aqueous conversion of [AsCl3] (trigonal pyramidal, singlet) to [AsCl3(H2O)] (seesaw, singlet), reaction balanced with liquid water; LC-ωPBE-D3(BJ)/SMD//B3LYP-D4 with no outer waters (remark: not checked against measurements); ΔG⦵ at 25 °C 14.0 kJ mol⁻¹
aqueous conversion of [MoO2(C2H2O3)(OH)(H2O)]⁻ (octahedral, singlet, ligand bound by 1 alcohol O and 1 carboxyl O) to [MoO2(C2H2O3)(OH)]⁻ (square pyramidal, singlet, ligand bound by 1 alcohol O and 1 carboxyl O), balanced by liquid water; ligand, in any protonation state: glycolate; ωB97M-V/SMD//B3LYP-D4 with 12 explicit outer waters and a learned potential's vibrations (remark: not checked against measurements; unsure by about 10 kJ/mol); ΔG⦵ at 25 °C 6.0 kJ mol⁻¹
aqueous conversion of [Ta(H3SiO4)2(OH)3(H2O)] (distorted octahedral, singlet, ligand bound by 2 O, protonated at O ×6) to [TaO(H3SiO4)2(OH)(H2O)2] (octahedral, singlet, ligand bound by 2 O, protonated at O ×6), balanced by liquid water; ligand, in any protonation state: silicate; PBE0-D3(BJ)/SMD//B3LYP-D4 with no outer waters (remark: not checked against measurements); ΔG⦵ at 25 °C 12.0 kJ mol⁻¹
aqueous conversion of [Cu(N2H4)(H2O)3]⁺ (tetrahedral, singlet, ligand bound by 1 amine N) to [Cu(N2H4)(H2O)2]⁺ (T-shaped, singlet, ligand bound by 1 amine N), balanced by liquid water; ligand, in any protonation state: hydrazine; ωB97M-V/SMD//B3LYP-D4 with 12 explicit outer waters and a learned potential's vibrations (remark: not checked against measurements; unsure by about 10 kJ/mol); ΔG⦵ at 25 °C 5.0 kJ mol⁻¹
aqueous conversion of [In(HS)(H2O)5]²⁺ (distorted octahedral, singlet) to [In(HS)(H2O)4]²⁺ (trigonal bipyramidal, singlet), balanced by liquid water; ligand, in any protonation state: sulfide; PBE0-D3(BJ)/SMD//B3LYP-D4 with no outer waters (remark: not checked against measurements); ΔG⦵ at 25 °C 18.0 kJ mol⁻¹
the aqueous conversion of [ZrCl(OH)3(H2O)2] (distorted octahedral, singlet) to [ZrCl(OH)3(H2O)] (trigonal bipyramidal, singlet), balanced by liquid water; PBE0-D3(BJ)/SMD//B3LYP-D4 with no outer waters (remark: not checked against measurements); ΔG⦵ at 25 °C 20.9 kJ mol⁻¹
aqueous conversion of [Ag(C2O4)(H2O)2]⁻ (tetrahedral, singlet, ligand bound by 2 carboxyl O) to [Ag(C2O4)(H2O)]⁻ (T-shaped, singlet, ligand bound by 2 carboxyl O), balanced by liquid water; ligand, in any protonation state: oxalate; ωB97M-V/SMD//B3LYP-D4 with 12 explicit outer waters and a learned potential's vibrations (remark: not checked against measurements; unsure by about 10 kJ/mol); ΔG⦵ at 25 °C 0.0 kJ mol⁻¹
aqueous conversion of [Ce(C2H3O2)(OH)(H2O)5]⁺ (distorted dodecahedral, doublet, ligand bound by 2 carboxyl O) to [Ce(C2H3O2)(OH)(H2O)3]⁺ (pentagonal pyramidal, doublet, ligand bound by 2 carboxyl O), balanced by liquid water; ligand, in any protonation state: acetate; PBE0-D3(BJ)/SMD//B3LYP-D4 with no outer waters (remark: not checked against measurements); ΔG⦵ at 25 °C -8.8 kJ mol⁻¹
aqueous conversion of [Si(C7H4O3)(OH)3]⁻ (trigonal bipyramidal, singlet, ligand bound by 1 carboxyl O and 1 phenolic O) to [Si(C7H5O3)(OH)4]⁻ (trigonal bipyramidal, singlet, ligand bound by 1 phenolic O, protonated at carboxyl O), balanced by liquid water; ligand, in any protonation state: salicylate; LC-ωPBE-D3(BJ)/SMD//B3LYP-D4 with no outer waters (remark: not checked against measurements); ΔG⦵ at 25 °C 33.5 kJ mol⁻¹
aqueous conversion of [Fe(C4H4O6)(H2O)4]⁺ (octahedral, sextet, ligand bound by 1 alcohol O and 1 carboxyl O, protonated at alcohol O and carboxyl O) to [Fe(C4H4O6)(H2O)3]⁺ (octahedral, sextet, ligand bound by 1 alcohol OH and 2 carboxyl O, protonated at alcohol O and coordinated alcohol O), balanced by liquid water; ligand, in any protonation state: L-tartrate; r2SCAN-D4/SMD//B3LYP-D4 with no outer waters (remark: not checked against measurements); ΔG⦵ at 25 °C 15.3 kJ mol⁻¹
aqueous conversion of [Co(NO3)2(H2O)3] (distorted pentagonal bipyramidal, quartet, ligand bound by 4 O) to [Co(NO3)2(H2O)3] (octahedral, quartet, ligand bound by 3 O), ligand, in any protonation state: nitrate; ωB97M-V/SMD//B3LYP-D4 with no outer waters (remark: not checked against measurements); ΔG⦵ at 25 °C 4.5 kJ mol⁻¹
aqueous conversion of [Ga(C10H12N2O8)]⁻ (distorted octahedral, singlet, ligand bound by 2 amine N and 4 carboxyl O) to [Ga(C10H12N2O8)(H2O)]⁻ (octahedral, singlet, ligand bound by 2 amine N and 3 carboxyl O), balanced by liquid water; ligand, in any protonation state: ethylenediaminetetraacetate; r2SCAN-D4/SMD//B3LYP-D4 with no outer waters (remark: not checked against measurements); ΔG⦵ at 25 °C 18.6 kJ mol⁻¹
aqueous conversion of [FeF2(OH)(H2O)3] (distorted octahedral, sextet) to [FeF2(OH)(H2O)] (tetrahedral, sextet), reaction balanced with liquid water; ωB97M-V/SMD//B3LYP-D4 with no outer waters (remark: not checked against measurements); ΔG⦵ at 25 °C 11.7 kJ mol⁻¹
aqueous conversion of [Zr(C3H6NO2)(OH)3(H2O)] (distorted octahedral, singlet, ligand bound by 1 amine N and 1 carboxyl O) to [Zr(C3H6NO2)(OH)3(H2O)2] (pentagonal bipyramidal, singlet, ligand bound by 1 amine N and 1 carboxyl O), balanced by liquid water; ligand, in any protonation state: L-alaninate; LC-ωPBE-D3(BJ)/SMD//B3LYP-D4 with no outer waters (remark: not checked against measurements); ΔG⦵ at 25 °C 28.8 kJ mol⁻¹
aqueous conversion of [Ru(NH2OH)2(H2O)4]³⁺ (octahedral, doublet, ligand bound by 1 O on N and 1 amine N, protonated at O on N and amine N) to [Ru(NH2OH)2(H2O)4]³⁺ (octahedral, doublet, ligand bound by 2 O on N, protonated at amine N ×2), ligand, in any protonation state: hydroxylamine; LC-ωPBE-D3(BJ)/SMD//B3LYP-D4 with no outer waters (remark: not checked against measurements); ΔG⦵ at 25 °C 3.1 kJ mol⁻¹
aqueous conversion of [Zr(H2PO4)(OH)(H2O)6]²⁺ (dodecahedral, singlet, ligand bound by 1 phosphoryl O, protonated at phosphoryl O ×2) to [Zr(H2PO4)(OH)(H2O)5]²⁺ (pentagonal bipyramidal, singlet, ligand bound by 1 phosphoryl O, protonated at phosphoryl O ×2), balanced by liquid water; ligand, in any protonation state: phosphate; r2SCAN-D4/SMD//B3LYP-D4 with no outer waters (remark: not checked against measurements); ΔG⦵ at 25 °C 4.3 kJ mol⁻¹